At the DFT-PBEsol level, the (001) face of Ti8Ir2Ga (No. 12) (11.9 Å slab) shows a work function Φ of 3.62 eV.
At the DFT-r2SCAN level, the (010) face of Ga3NAsSb (No. 44) (7.8 Å slab) shows a work function Φ of 3.93 eV.
At the r²SCAN+D3(BJ) level, the (001) face of Sr5Ga2 (No. 15) (8.1 Å slab) shows a work function Φ of 2.70 eV.
According to HSE12s, the (100) face of Co3PtNi2 (No. 12) (11.4 Å slab) has a work function Φ of 3.89 eV.
According to DFT-PBEsol, the (110) face of Fe2PtPdNi2 (No. 123) (3.7 Å slab) has a work function Φ of 5.01 eV.
According to DFT-r2SCAN, the (110) face of ScIrCoSn (No. 216) (8.9 Å slab) has a work function Φ of 4.03 eV.
According to DFT-HSE06, a film, in (10-10) orientation, of Mg3Y3Ir2Au (~13 Å thick, indexed on the ordered crystal's axes, outermost Y replaced by Sc) has a work function Φ of 3.21 eV.
At the DFT-PBEsol level, a nanosheet of Hf3TiTe8 shows a work function Φ of 4.78 eV.
At the DFT-PBEsol level, the (11-20) face of Zr3TiAs4 (No. 156) (3.7 Å slab) shows a work function Φ of 4.55 eV.
According to v2-sregTM, the (100) face of Pt2GeSn (No. 59) (11.9 Å slab) has a work function Φ of 4.68 eV.
According to DFT-HSE06, the (111) face of Pd2Si (No. 225) (13.1 Å slab) has a work function Φ of 4.37 eV. Measurements on Pd2Si (P-62m) find a work function of 5.1 eV (approximate mid-value of reported values).
According to DFT-r2SCAN, the (101) face of Ta3B2 (No. 127) (8.7 Å slab) has a work function Φ of 3.92 eV.
At the DFT-PBEsol level, the (110) face of tetragonal YSi2 (13.8 Å slab) shows a work function Φ of 3.93 eV. When YSi2 (phase not stated) is measured, the work function is 3.48 eV (thermionic emission).
At the rVV10 level, the (100) surface of UCuPO (P4/nmm) (3.7 Å film) shows a work function Φ of 4.11 eV.
According to r²SCAN+D3(BJ)-ATM+SOC, the (100) surface of HfPdCuSi2 (I-4m2) (5.6 Å film) has a work function Φ of 4.66 eV.
At the DFT-HSE06 level, the (110) surface of Zr2NbRh (P4/mmm) (11.6 Å film) shows a work function Φ of 4.05 eV.
According to optPBE-vdW, the (010) face of NiCo2Se4 (No. 12) (5.3 Å slab) has a work function Φ of 5.24 eV.
According to DFT-HSE06, the (100) face of PbTe2 (No. 58) (9.2 Å slab) has a work function Φ of 4.50 eV.
At the DFT-r2SCAN level, the (101) face of Co3PdNi2 (No. 123) (9.8 Å slab) shows a work function Φ of 4.48 eV.
At the DFT-r2SCAN level, the (100) face of MgNi2P2 (No. 139) (11.5 Å slab) shows a work function Φ of 4.45 eV.
According to rVV10, the (001) face of CrAl12 (No. 204) (7.5 Å slab) has a work function Φ of 4.09 eV.
At the r²SCAN+SOC level, the (100) face of YScCu (No. 129) (11.1 Å slab) shows a work function Φ of 2.88 eV.
According to DFT-HSE06, the (10-10) face of O3-LiMoO2 (5.6 Å slab) (remark: doubtful) has a work function Φ of 4.38 eV.
At the DFT-PBEsol level, a film, in (010) orientation, of La5FeAg2 (~12 Å thick, indexed on the ordered crystal's axes, outermost La replaced by Ce) shows a work function Φ of 3.13 eV.